Computed values

compound	case	method	remark	result
the reaction Ir(hfac)(CO)2* → Ir(CO)2* + hfac* on Ir(111) precovered with 4.3 C2H5 per nm²	1.61 nm² cell, hfac: hexafluoroacetylacetonate	r²SCAN+rVV10//rev-vdW-DF2	the same calculation in rev-vdW-DF2 missed its lab check on clean surfaces' barriers; the barrier may be too high, as the path starts above the reactants' lowest state	activation barrier from the adsorbed reactant 1.92 eV
dissociation of adsorbed AlH2(CH3) into AlH(CH3)* and H* on Al-terminated ZrAl3(110) (D0₂₃ structure)	-	RPBE//rev-vdW-DF2	-	activation barrier from the adsorbed reactant 0.34 eV; energy of the transition state relative to the gas-phase reactant -1.42 eV
reaction RhCl(CO)2* → Rh(CO)2* + Cl* on Si-terminated MnP-type RhSi(011) (axes b < a < c) precovered with 12.6 Si per nm²	cell cross-section 1.58 nm^2	r²SCAN+rVV10//rev-vdW-DF2	the same calculation in rev-vdW-DF2 missed its lab check on clean surfaces' barriers; the surface itself rearranges; an adsorbed state may be short-lived; it may split as it lands; the saddle has no imaginary mode on a rigid slab; the search may have missed a lower arrangement of the layer; the saddle is mainly another motion than the bond's breaking	activation barrier from the adsorbed reactant 0.44 eV
dissociation of adsorbed HCO into adsorbed CH and O on the Al/Ru-terminated RuAl(110) surface	-	RPBE//rev-vdW-DF2	-	activation barrier from the adsorbed reactant 0.58 eV
reaction Ru(Me-amd)2(CO)2* → Ru(Me-amd)(CO)2* + Me-amd* on Ru(10-15) precovered with 11.8 H per nm²	1.69 nm² cell, Me-amd: N,N'-dimethylacetamidinate	RPBE//rev-vdW-DF2	an adsorbed state may be short-lived; the barrier may be far too high, as the path may not begin at the reactant's lowest pose; the saddle has no imaginary mode on a rigid slab	activation barrier from the adsorbed reactant 0.40 eV
reaction Mo((CH3)3CN)2(N(CH3)2)2* → Mo((CH3)3CN)2(CH3NCH2)(N(CH3)2)* + H* on Mo(110) precovered with 24.0 B per nm²	cell cross-section 1.75 nm^2	RPBE//rev-vdW-DF2	the search may have missed a lower arrangement of the layer	activation barrier from the adsorbed reactant 0.82 eV; energy of the transition state relative to the gas-phase reactant 0.21 eV
the reaction cyclo[CH2CH2CH2CHCH]* → cyclo[CH2CH2CHCHCH]* + H* on Si/Ti-terminated Ti5Si3(0001)	-	r²SCAN+rVV10//rev-vdW-DF2	the same calculation in rev-vdW-DF2 missed its lab check; run without spin, with rev-vdW-DF2's change with spin added; the program warned about an electronic state	activation barrier from the adsorbed reactant 0.79 eV; energy of the transition state relative to the gas-phase reactant -1.36 eV
reaction Si2Cl6* → 2 SiCl3* on Si-terminated CoSi2(111) precovered with 2.7 Me-amd per nm²	1.49 nm² cell, Me-amd: N,N'-dimethylacetamidinate	rev-vdW-DF2	this method missed its lab check on clean surfaces' barriers; the layer has a lower arrangement that the search missed; the barrier may be too low, as DFT didn't follow the whole path	activation barrier from the adsorbed reactant 0.76 eV; energy of the transition state relative to the gas-phase reactant 0.20 eV